First-principles data

- amorphous SiO₂ surface with an OH density of 4.1 nm⁻², reaction [C2H3O2]* + Ru(EtCp)(dmpd) → dmpd* + [C2H3O2]Ru(EtCp)* (Ru(EtCp)(dmpd) = (2,4-dimethylpentadienyl)(ethylcyclopentadienyl)ruthenium) at a full inhibitor layer of acetic acid (bound by AcOH + OH* → C2H3O2* + H2O; 3.4 per nm²), 1.45 nm² surface unit cell: HSE06-D3(BJ)//r²SCAN+rVV10 (remark: not checked against measurements; a higher saddle may lie on the way; crowded by its periodic images; from a constrained structure, not a true saddle; one patch of a glass that a learned potential made; the slab has a lower form) Ea from the adsorbed state 3.16 eV